When the band of the Mo-O stretch of O bonded to Mo (one mode per cell) at the reacting site after the step O-H* + O-MoO2Cl* → (O)2MoO2* + HCl (earlier: MoO2Cl2 binds at O-H and loses Cl as HCl) on hydroxylated (001) face of monoclinic-phase HfO2 with bridge-bonded OH at an areal density of 7.6 nm⁻² (cell area 1.1 nm²) is calculated with DFT (PBEsol) (remark: such values missed their lab check in r2SCAN+rVV10; the product may have lower forms), the vibrational frequency in the harmonic approximation is 1004 cm-1.